First-principles data

Within r2SCAN+U, MnO₃Rb₂ (Cmcm) is found to have a calculated minimum direct band gap of 1.59 eV. Ba₂MnO₆Re (R3̄m) was studied in r2SCAN+U, where its formation energy from the elements equals -2.52 eV atom⁻¹. FeK₂S₄V (P4₂22) was studied in hybrid DFT (HSE06), where its volume equals 25.4 Å^3/atom. ClN₂YZr (P3m1) was studied in DFT-PBE, where its formation energy from the elements equals -1.80 eV atom⁻¹.